Calculated properties

[PBEsol] rhombohedral Ba1 Hf1 N2 (R3m), (0001) biaxial strain, ε = -1.2%: lattice strain perpendicular to the (0001) planes = 0.624 %
[PBEsol] hexagonal Hf1 Zr1 (P-6m2), (0001) biaxial strain, ε = -1%: lattice strain perpendicular to the (0001) planes = 0.778 %
[PBEsol] rhombohedral Co3 Pt1 Rh1 (R3m), (0001) biaxial strain, ε = +1.6%: lattice strain perpendicular to the (0001) planes = -0.970 %
[PBE] trigonal Al1 N2 Nb1 (P-3m1), (0001) biaxial strain, ε = +1.2%: lattice strain perpendicular to the (0001) planes = -0.363 %